Compound & System & Functional & Remark & Sliding barrier per area ΔE/A [meV/Å²] & Interlayer shear strength [MPa] & 2D elastic tensor component C11 of one layer [N/m] & 2D elastic tensor component C12 of one layer [N/m] \\
\hline
bilayer of BiTeBr (Br-Bi-Te from the bottom) on BiTeBr (Te-Bi-Br from the bottom) sliding from AbC AcB to AbC BaC stacking & registry given bottom first, anions in caps & r2SCAN+rVV10 & not checked against measurements & 1.185 & 246 & 32.3 & 8.6 \\